Calculated properties

bare Al(111), intact adsorbed AlMe2Cl, coverage 0.91 per nm² by r²SCAN on r²SCAN+rVV10 geometries -> work function Φ of the adsorbate/substrate system 4.27 eV
near-interface O vacancy at Al2O3 on cation-terminated In0.5Ga0.5As(001), 5.8 Å into the amorphous Al2O3 from interface 1, the upper cation-terminated (001) face of In0.5Ga0.5As against Al2O3, total charge +1, reaction: H in the O vacancy → the vacancy + H on a nearby anion by DFT-r2SCAN (remark: one path at one site in one model; not checked against measurements) -> forward activation energy 2.44 eV
gas-phase ligand-exchange reaction SiH3N(CH3)2 + AlI3 → SiH2IN(CH3)2 + AlHI2 by transition-state theory with Eckart tunneling on ωB97M-V//ωB97X-D3(BJ) (remark: not checked against measurements; the pair may be trapped as a complex) -> log10 of the high-pressure-limit rate constant (cm³ molecule⁻¹ s⁻¹) at 100 °C -19.7, log10 of the high-pressure-limit rate constant (cm³ molecule⁻¹ s⁻¹) at 200 °C -18.9, log10 of the high-pressure-limit rate constant (cm³ molecule⁻¹ s⁻¹) at 300 °C -18.3, log10 of the high-pressure-limit rate constant (cm³ molecule⁻¹ s⁻¹) at 400 °C -17.9
wet-etch step in which H3PO4 in water breaks the Ga-Sb bond of the GaSb cluster model GaCl2(H2O)-SbH2, 3 further explicit waters, etchant at 1 mol/L, direct path with no adduct by ωB97M-V/SMD//B3LYP-D4 (remark: this method missed its lab check; a lower path may exist; the metal has fewer neighbors than in many solids, so may react far more easily than its film; the metal may hold too few waters; ωB97M-V's barriers on metals are below measured ones) -> gas-phase electronic term ΔE‡_gas of the Gibbs energy of activation at 25 °C 173.5 kJ mol⁻¹, continuum solvation contribution to the Gibbs energy of activation at 25 °C -45.4 kJ mol⁻¹, ΔZPE term of the free-energy barrier ΔG‡ at 25 °C -9.5 kJ mol⁻¹, thermal contribution to the activation enthalpy (excluding zero-point energy) at 25 °C -1.3 kJ mol⁻¹, −TΔS‡ at 25 °C 3.4 kJ mol⁻¹
the reaction Al(CH3)Cl2* → AlCl2* + CH3* on Al-terminated θ-CuAl2(001) by rev-vdW-DF2 -> length of the breaking Al-C bond in the transition state 2.71 Å, magnitude of the imaginary frequency at the transition state in the rigid-slab approximation 109 cm⁻¹, total net Bader charge of the adsorbed species in the TS geometry -0.75 e, ZPE correction to the forward barrier -0.01 eV
HfCp(NMe2)3 adsorbed on fluorinated wurtzite ZnO(10-10), with 11.9 F per nm², coverage 0.50 per nm², intact by r²SCAN+rVV10 (remark: the surface is metastable, as it has a lower form; a bond of the surface opens) -> surface deformation energy 1.97 eV, adsorbate deformation energy 1.81 eV, interaction energy (E_int) of the distorted fragments, adsorbate and surface -6.40 eV, adsorption energy contribution from nonlocal vdW correlation -0.84 eV
gas-phase reaction SnMe(OH)3 → SnMe(OH)2 + OH by a collision-limit estimate on PBE0-D3(BJ) (remark: not checked against measurements) -> upper bound on log10(k∞/s⁻¹) at 200 °C -22.5, upper bound on log10(k∞/s⁻¹) at 300 °C -15.4, upper bound on log10(k∞/s⁻¹) at 400 °C -10.4
isolated neutral Al–Nb atom pair, lowest electronic state found, head-on collision, by centre-of-mass energy by scalar-relativistic Hartree-Fock (remark: not checked against measurements) -> minimum interatomic separation R_min in a collision at 1 eV 2.079 Å, minimum interatomic separation R_min in a collision at 3 eV 1.902 Å, minimum interatomic separation R_min in a collision at 10 eV 1.619 Å, minimum interatomic separation R_min in a collision at 30 eV 1.318 Å, minimum interatomic separation R_min in a collision at 100 eV 1.021 Å, minimum interatomic separation R_min in a collision at 300 eV 0.743 Å